Calculated properties

[r²SCAN] tetragonal Y2Pd5Ga in I4mm, no. 107: unscreened Drude plasma frequency ħω_p = 3.28 eV, minimum Drude plasma frequency over polarization directions = 2.95 eV, lowest plasmon excitation energy = 11.49 eV, localised surface plasmon Q factor (−ε1/ε2) for 633 nm light = 0.10, solar absorptance of an opaque sample = 42 %, visible light transmission (VLT) through a 10 nm film = 23 %